Simulation summary

Mo$_3$WTa$_3$ [R3m], -2.25% biaxial strain parallel to (0001); DFT-PBEsol; relative change in the (0001) interplanar spacing: 2.740 %
TiSiC$_2$ [P3m1], +0.8% biaxial strain parallel to (0001); DFT-PBEsol; relative change in the (0001) interplanar spacing: -0.661 %
PtRh [R$\bar{3}$m], -1.6% biaxial strain parallel to (0001); DFT-PBEsol; relative change in the (0001) interplanar spacing: 1.419 %
ZrHfCN [R3m], +1% biaxial strain parallel to (0001); DFT-PBE; relative change in the (0001) interplanar spacing: -0.604 %
paraelectric TaLiO$_3$, +4.5% biaxial strain parallel to (0001); DFT-r2SCAN; relative change in the (0001) interplanar spacing: -2.938 %
ReSSe [P$\bar{3}$m1], +2% biaxial strain parallel to (0001); r²SCAN+D3(BJ); relative change in the (0001) interplanar spacing: -1.857 %
NiAs-type MoN [P6$_3$/mmc], +4.5% biaxial strain parallel to (0001); DFT-PBE; relative change in the (0001) interplanar spacing: -2.490 %
2H-WS$_2$ [P6$_3$/mmc], -1.5% biaxial strain parallel to (0001); rVV10; relative change in the (0001) interplanar spacing: 0.691 %
V$_2$NbTiN$_4$ [P3m1], -3% biaxial strain parallel to (0001); DFT-PBEsol; relative change in the (0001) interplanar spacing: 1.269 %
TiGeC2 [P63mc], +0.8% biaxial strain in the (0001) plane; DFT (LDA); relative change in the (0001) interplanar spacing: -0.449 %
Ta6NbC7 [R-3m], +2% biaxial strain in the (0001) plane; DFT-PBEsol; relative change in the (0001) interplanar spacing: -1.445 %
SiO2 [P6422], +3% biaxial strain in the (0001) plane; DFT-PBE; relative change in the (0001) interplanar spacing: -3.677 %
ordered Ge$_{0.375}$Si$_{0.625}$ [P3m1], -1% biaxial strain parallel to (0001); DFT-PBEsol; relative change in the (0001) interplanar spacing: 0.354 %
Ge$_2$SbAlTe$_5$ [P3m1], +1% biaxial strain parallel to (0001); rev-vdW-DF2; relative change in the (0001) interplanar spacing: -0.996 %
HgCd3S2Se2 [P3m1], +1% biaxial strain in the (0001) plane; DFT-PBEsol; relative change in the (0001) interplanar spacing: -0.920 %
BiSbSe2Te [R3m], +1.2% biaxial strain in the (0001) plane; PBE+D3(BJ); relative change in the (0001) interplanar spacing: -1.340 %
Cd$_5$PbSe$_6$ [P3m1], -1.2% biaxial strain parallel to (0001); DFT-PBE; relative change in the (0001) interplanar spacing: 1.037 %
AlInPSb [R3m], +1% biaxial strain parallel to (0001); DFT-r2SCAN; relative change in the (0001) interplanar spacing: -0.514 %
GaIn$_3$Se$_3$S [P3m1], -0.8% biaxial strain parallel to (0001); PBE+D3(BJ); relative change in the (0001) interplanar spacing: 0.607 %
ordered TiS$_{1.5}$Te$_{0.5}$ [P3m1], -2% biaxial strain parallel to (0001); PBE+D3(BJ); relative change in the (0001) interplanar spacing: 0.769 %
TaSnTiS$_6$ [P3m1], -1% biaxial strain parallel to (0001); r²SCAN+D3(BJ); relative change in the (0001) interplanar spacing: 0.521 %
Ta$_2$Li$_{16}$N$_8$O [R$\bar{3}$], +0.75% biaxial strain parallel to (0001); DFT-PBE; relative change in the (0001) interplanar spacing: -0.603 %
Al$_2$PBi [R$\bar{3}$m], -1.2% biaxial strain parallel to (0001); DFT-PBEsol; relative change in the (0001) interplanar spacing: 1.438 %
Mo2SSeTe2 [P3m1], +1% biaxial strain in the (0001) plane; r²SCAN+rVV10; relative change in the (0001) interplanar spacing: -0.476 %
FeAuOS [R3m], +1.2% biaxial strain parallel to (0001); rev-vdW-DF2; relative change in the (0001) interplanar spacing: -1.155 %
Bi$_2$SbTe$_3$ [P$\bar{3}$m1], -0.8% biaxial strain parallel to (0001); DFT-r2SCAN; relative change in the (0001) interplanar spacing: 1.629 %
Al$_2$NP [P3m1], +1.5% biaxial strain parallel to (0001); DFT-PBE; relative change in the (0001) interplanar spacing: -0.733 %
γ-In$_2$S$_3$ [P$\bar{3}$m1], +1% biaxial strain parallel to (0001); PBE+D3(BJ); relative change in the (0001) interplanar spacing: -0.825 %
ordered ZnS$_{0.5}$Se$_{0.5}$ [P3m1], -2.4% biaxial strain parallel to (0001); DFT-r2SCAN; relative change in the (0001) interplanar spacing: 1.490 %
HfAlC2 [R-3m], +1% biaxial strain in the (0001) plane; DFT-PBE; relative change in the (0001) interplanar spacing: -0.737 %
Pd$_2$Co$_5$Ni [P3m1], -1.5% biaxial strain parallel to (0001); DFT (LDA); relative change in the (0001) interplanar spacing: 1.093 %
TaSi$_2$C$_3$ [P3m1], -0.5% biaxial strain parallel to (0001); DFT-PBEsol; relative change in the (0001) interplanar spacing: 0.231 %